| crystal | symmetry | case | functional | remark | result | lab value |
|---|---|---|---|---|---|---|
| strontium aluminum zirconium oxide SrAl2ZrO6 | P4/mmm, no. 123 | - | rigid-ion Morse (force field) | - | polycrystalline shear modulus in the Voigt-Reuss-Hill approximation 86.71 GPa; E_VRH 228.2 GPa; c11 263.5 GPa; c12 212.3 GPa; c13 142.0 GPa; c33 336.2 GPa | - |
| Al6Sb5As | Pm, no. 6 | - | PET-OMAD-S (machine-learned potential) | - | polycrystalline shear modulus in the Voigt-Reuss-Hill approximation 29.42 GPa; E_VRH 74.57 GPa | - |
| wurtzite GaAs | P63mc | - | GFN1-xTB (tight binding) | - | polycrystalline shear modulus in the Voigt-Reuss-Hill approximation 29.52 GPa; E_VRH 75.08 GPa; c11 97.98 GPa; c12 37.31 GPa; c13 26.55 GPa; c33 117.0 GPa | GaAs (F-43m): Young's modulus = 116 GPa; GaAs (zincblende, F-43m): shear modulus = 48.8 GPa (isotropic polycrystal average) |
| In5BN6 | Cm | - | DFT (PBE) | doubtful | polycrystalline shear modulus in the Voigt-Reuss-Hill approximation 62.37 GPa; E_VRH 162.8 GPa; Poisson's ratio (Voigt–Reuss–Hill average) 0.305; longitudinal sound speed in the polycrystalline material 5.770 km/s; speed of sound (shear waves, polycrystal) 3.056 km/s; Debye temperature from elastic constants 423.3 K | - |
| hafnium titanium tantalum nitride HfTiTaN3 | P3m1, no. 156 | - | SevenNet-l3i5 (machine-learned potential) | - | polycrystalline shear modulus in the Voigt-Reuss-Hill approximation 84.91 GPa; E_VRH 230.7 GPa; c11 389.3 GPa; c12 217.7 GPa; c13 228.3 GPa; c33 324.2 GPa | - |
| B3V3N8 | P-6 | - | PET-OMAD-S (machine-learned potential) | - | polycrystalline shear modulus in the Voigt-Reuss-Hill approximation 66.28 GPa; E_VRH 180.0 GPa; c11 332.5 GPa; c12 177.0 GPa; c13 156.8 GPa; c33 272.4 GPa | - |
| ordered Mg0.5Hg0.5Se | P-4m2, no. 115 | at the lattice parameters of CdHgSe2 | DFT-LDA | - | polycrystalline shear modulus in the Voigt-Reuss-Hill approximation 14.01 GPa; E_VRH 38.32 GPa; c11 73.99 GPa; c12 30.66 GPa; c13 41.73 GPa | - |
| simple cubic Bi | - | - | PET-OMat-S (machine-learned potential) | - | polycrystalline shear modulus in the Voigt-Reuss-Hill approximation 18.04 GPa; E_VRH 47.67 GPa; c11 96.78 GPa; c12 18.22 GPa; c44 10.07 GPa; Poisson's ratio (Voigt–Reuss–Hill average) 0.321 | Bi (R-3m): shear modulus = 12 GPa (static), Young's modulus = 31.4 GPa (293 K), Poisson's ratio = 0.33 (isotropic) |